DFT results

| crystal | case | functional | remark | result |
|---|---|---|---|---|
| amorphous SiO2 surface with 2.1 trimethylsiloxy and 2.1 OH groups per nm² | band of the O-H stretch of hydrogen-bonded OH bonded to Si (one mode per cell), 1.5 nm² cell | rev-vdW-DF2 | such values missed their lab check in r2SCAN+rVV10; one small patch, and a learned potential made the glass | harmonic wavenumber 3373 cm-1 |
| otherwise H-covered Si(001)-2×1 | band of the Ge-Si stretch of SiH3 bonded to Ge (mixed with the motion of the slab's own bonds; one mode per cell) at the reacting site after the step Si2H6(g) → SiH3* + SiH3* (at neighbouring atoms of two dimers in one row (bare Si and bare Ge)), 2.4 nm² cell | r2SCAN+rVV10 | the product may have lower forms; less sure, as it couples to atoms that were held | harmonic wavenumber 349 cm-1; harmonic wavenumber with D in place of H 337 cm-1 |